Computed values

crystal, space group, system, theory, remark, result
adsorbate-free monoclinic HfO2(001) surface, -, "ordered monolayer of the carboxylic acid C13H10O2 (R-COOH → RCOO* + H*, R = biphenyl-4-yl, H* on a surface anion), grafting density 2.53 molecules/nm², 2 per simulation cell", r²SCAN+rVV10 on rev-vdW-DF2 geometries, this kind of calculation missed its lab check; such changes were mostly too negative; the surface may rebuild to a lower form; includes a rearrangement of the surface, "change in work function on coating (the step in the vacuum level, with no band bending) -1.88 eV"
aqueous equilibrium [Cu(C10H13N2O8)(H2O)]²⁻ ⇌ [Cu(C10H12N2O8)(H2O)]³⁻ + H⁺, -, "ligand, in any protonation state: ethylenediaminetetraacetate", LC-ωPBE-D3(BJ)/SMD//B3LYP-D4 with no outer waters and a literature proton hydration energy, the same calculation in ωB97M-V/SMD missed its lab check; the method's mean absolute error on like measurements is 4.1 log units, pKa at 25 °C 12.4
amorphous SiO2 with a surface OH density of 4.1 nm⁻², -, "band of the twist of CH2 bonded to C and N (mixed with the wag of CH2 bonded to C and N; the higher in wavenumber of 2 such; one mode per cell) at the reacting site before the step (O)2Hf(NEtMe)2* + H2O → (O)2Hf(NEtMe)(OH)* + HNEtMe (earlier: Hf(NEtMe)4 binds at O-H and loses NEtMe as HNEtMe, then the grafted group loses NEtMe as HNEtMe to another O-H), slab model with a cell area of 1.5 nm²", DFT-PBEsol, "not checked against measurements; one small patch, and a learned potential made the glass", "infrared intensity (per cell, field normal to the surface) 2.3 km/mol"
bare hexagonal La2O3(0001), -, "band of the Si-O stretch of O bonded to three La and Si (mixed with the symmetric N-C stretch of CH3 bonded to N; the higher in wavenumber of 2 such; one mode per cell) at the reacting site after the step SiMe3(NMe2) → SiMe3* + NMe2*, 1.2 nm² cell", r²SCAN+rVV10, not checked against measurements; the product may have lower forms, "infrared intensity (per cell, field normal to the surface) 74 km/mol"
indium phosphide InP, -, "point defect W_In, 1 × 10²⁰ cm⁻³ neutral defects, each with 1 unpaired spin", r²SCAN + T-matrix and Boltzmann transport, this method missed its lab check; leaves out scattering by the defect's spin or reorientation; sensitive to a small gap between the defect's levels, reduction of the lattice thermal conductivity at 300 K 51 %; added thermal resistivity at 300 K 16 m K/kW
zinc oxide ZnO, -, "point defect As_O, total magnetic moment 1 μB for q = +4 and 0 μB for q = +3", DFT-HSE06, "it has rearranged away from the named sites; one charge is never the lowest (negative U); the same atoms are lower as another defect; an unsure charge correction; from an extrapolated curve; such barriers missed their lab check, and real ones can be far lower", classical capture barrier from the configuration-coordinate curves (electron capture at charge +4) 0.34 eV
complexation of aqueous [TeO(OH)2(H2O)] by C2H2O4 to form [Te(C2HO4)(OH)3] with loss of H2O, -, "ligand, in any protonation state: oxalate", DLPNO-CCSD(T)/CBS//B3LYP-D4 plus ωB97M-V/SMD solvation with no outer waters, "not checked against measurements, and ωB97M-V/SMD's mean absolute error on binding constants is 9.3 log units", log10 of the equilibrium constant at 25 °C 3.9
clean (10-10) surface of GaN, -, "surface Ga atom (bonded to 3 N, and to Cl of the adsorbate; level with the adsorbate-free surface's top heavy atom; one of 2 alike) beside intact adsorbed ZrCl4, surface concentration Γ = 1.01 nm⁻²", r²SCAN ΔSCF on r²SCAN+rVV10 geometries, "its lab check passed, but had no case like this", core-level Ga 2p3/2 binding-energy shift (relative to the substrate's own line) 0.38 eV; initial-state part of the Ga 2p3/2 shift (relative to the substrate's own line) 0.28 eV; final-state (screening) part of the Ga 2p3/2 shift (relative to the substrate's own line) 0.10 eV
MoO2(acac)2 adsorbed on Mo(111), -, acac: acetylacetonate, RPBE//rev-vdW-DF2, "the same calculation in rev-vdW-DF2 missed its lab check on binding energies; some starts fell apart, so it may be short-lived", harmonic free energy of adsorption at 10 Pa (400 °C) -1.00 eV
bixbyite In2O3, Ia-3, "Si on In's site next to Si on In's site, charge +2, C1 symmetry, atom: the defect's Si with the shorter distance to its nearest O, with 4 O as neighbours", DFT-r2SCAN, further local modes may be missing, "single-atom (Einstein) wavenumber (stiffest axis, with all other atoms held) 583 cm-1; single-atom (Einstein) wavenumber (middle axis, with all other atoms held) 574 cm-1; single-atom (Einstein) wavenumber (softest axis, with all other atoms held) 541 cm-1"
single antimony atom on the (100) face of platinum, -, -, transition-state theory on RPBE with r²SCAN+rVV10's prefactor, the same calculation in r2SCAN+rVV10 missed its lab check on barriers, rate per path of hopping in the easiest direction (25 °C) 9.4e-07 s⁻¹; rate per path of hopping in the easiest direction (100 °C) 0.0048 s⁻¹; rate per path of hopping in the easiest direction (250 °C) 80 s⁻¹; rate per path of hopping in the easiest direction (400 °C) 18000 s⁻¹
hydroxyl-covered monoclinic ZrO2(-111) with a bridging OH density of 4.5 × 10¹⁴ cm⁻², -, "surface O atom (bonded to H and Zr, and to Si of the adsorbate; 0.9 Å above the adsorbate-free surface's top heavy atom) beside intact adsorbed SiCl4, surface concentration Γ = 0.75 nm⁻²", PBEsol ΔSCF on r²SCAN+rVV10 geometries, "its lab check passed, but had no case like this; partly dissociated, with a bond stretched by over 18%; a bond of the surface opens", "core-level O 1s binding energy (from the vacuum level of the adsorbate-free surface, calibrated to one measured line) 537.27 eV; core-level O 1s binding-energy shift (relative to the substrate's own line) 2.44 eV"